Simulation summary

Formula; Symmetry; System; Functional; Result
orthorhombic Bi2NbCaO8; Cmmm; -; HSE12; density of states within about 0.4 eV of the Fermi level 0.119 states/eV per atom
2H-MoTe2; P63/mmc; K substituting for Mo, 1 in 8; DFT-HSE06; calculated gap between filled and empty levels 0.000 eV
tetragonal zirconium mononitride (ZrN); I4/mmm; neutral B interstitial (B_i), under +1.6% of biaxial strain in the (001) plane, 32-atom cell, Zr-rich; DFT-PBEsol; defect formation energy 3.35 eV
C3NH5Br; -; substitutional I impurity at the Br site (I_Br) in a sheet, 1 in 4; HSEsol; "calculated widest gap near the Fermi level 4.529 eV; calculated gap between filled and empty levels 4.529 eV"